DFT results

HSE06 gives Mo2Hf3TiC3 (space group P3m1, trigonal) (remark: doubtful: it includes the strain energy of another functional's geometry) a heat of formation of -0.52 eV per atom.
r²SCAN gives ZnNaAs (space group P6_3/mmc, hexagonal) a heat of formation of -0.55 eV per atom.
MACE-MPA-0 (machine-learned potential) predicts that PtHfSi (space group F-43m, cubic) has a heat of formation of -1.02 eV per atom.
MS1 gives Sn4S7O (space group P1) (remark: doubtful: it includes the strain energy of another functional's geometry) a heat of formation of -0.41 eV per atom.
MACE-MPA-0 (machine-learned potential) predicts that BaSr2HfSn2O9 (space group P3m1) has a heat of formation of -2.74 eV per atom.
GGA-PBEsol predicts that InGd3O (space group P-4m2, tetragonal) has a heat of formation of -1.52 eV per atom.
r2SCAN+rVV10 gives Zn4PbSSe4 (space group I-4m2, tetragonal) a heat of formation of -0.73 eV per atom.
rVV10 predicts that Sn3TiS5Se3 (space group P3m1, trigonal) has a heat of formation of -0.61 eV per atom.